We ran r2SCAN on a Si dangling bond (backed by three O) near the interface of SiO2 on Si(001) (3.1 Å into the amorphous SiO2 from interface 1) (remark: one site in one model; one charge is only metastable; the same calculation in HSE06 missed its lab check) and found that its ε(+1/0) − E_VBM, Si is -0.15 eV and its ε(0/-1) − E_VBM, Si is 1.30 eV.
We ran TASK on an O vacancy with added N near the interface of HfO2 on Si(001) (0.3 Å into the amorphous HfO2 from interface 1, the upper (001) face of Si against HfO2) (remark: one site in one model; includes a wider rearrangement of the stack; the same calculation in HSE06 missed its lab check) and found that its ε(+1/-1) − E_VBM, Si is 0.33 eV.
We ran TASK on a Si dangling bond (backed by three Si, a centre of the Pb family) near the interface of HfO2/SiO2/Si(110) (0.9 Å deep in Si, interface 4, bottom Si(110)/SiO2 interface) (remark: one site in one model; the same calculation in HSE06 failed its lab check) and found that its ε(0/-1) − E_VBM, Si is 0.79 eV.
When a Si vacancy defect near the (001) Si/Si3N4 interface (in the silicon, 3.8 Å away from interface 1) is calculated with TASK (remark: one site in one model; one charge is only metastable; includes a wider rearrangement of the stack; the same calculation in HSE06 missed its lab check), the ε(+2/+1) − E_VBM, Si is -0.19 eV.
When a Si vacancy near the interface of Si4O5N2 on Si(001) (8.9 Å into the Si from interface 2, at a site bonded to 4 Si) is calculated with HSE06 (remark: one site in one model; a nearby site is lower; a lower state of another sort isn't counted; a broken-symmetry spin state; this method missed its lab check), the ε(+1/0) − E_VBM, Si is 0.08 eV, the E_CBM(Si) − ε(+1/0) is 1.05 eV, the (+1/0) charge transition level above the VBM of amorphous Si4O5N2 is 2.26 eV, the conduction band minimum of amorphous Si4O5N2 minus the (+1/0) charge transition level is 3.74 eV, the ε(0/-1) − E_VBM, Si is 0.72 eV and the E_CBM(Si) − ε(0/-1) is 0.41 eV.
We ran HSE06 on nitrogen vacancy near the interface of silicon (001) with Si2N2O (z = 1.7 Å into a-Si2N2O (z = 0 at interface 2), bonding neighbors: 3 Si) (remark: one site in one model; this method missed its lab check) and found that its ε(0/-1) − E_VBM, Si is 1.07 eV, its E_CBM(Si) − ε(0/-1) is 0.06 eV, its (0/-1) charge transition level above the VBM of amorphous Si2N2O is 2.79 eV and its conduction band minimum of amorphous Si2N2O minus the (0/-1) charge transition level is 2.22 eV.
We ran HISS on an interstitial H atom near the interface of an Al2O3 layer on Si(001) (0.2 Å into the Si from interface 2, the lower (001) face of Si against Al2O3, bonded to 1 O at charge +1, bonded to 1 Si at charge -1) (remark: one site in one model; not converged with the cell's size; its depth differs with its charge; the same calculation in HSE06 missed its lab check) and found that its ε(+1/-1) − E_VBM, Si is 0.81 eV.
When a Si dangling bond (backed by two Si and one O) near the interface of Al2O3/SiO2 on Si(001) (0.5 Å into the Si from interface 4, the lower (001) face of Si against SiO2) is calculated with TASK (remark: one site in one model; one charge is only metastable; the same calculation in HSE06 failed its lab check), the ε(0/-1) − E_VBM, Si is 1.13 eV.
We ran HISS on an O vacancy near the interface of Hf0.5Zr0.5O2/SiO2 on the Si(001) substrate (0.1 Å into the amorphous Hf0.5Zr0.5O2 from interface 3, the second interface of SiO2 with Hf0.5Zr0.5O2, at a site bonded to 1 Si + 1 Zr) (remark: one site in one model; one charge is only metastable; a lower structure may be missing; the same calculation in HSE06 missed its lab check) and found that its ε(+2/0) − E_VBM, Si is -0.06 eV.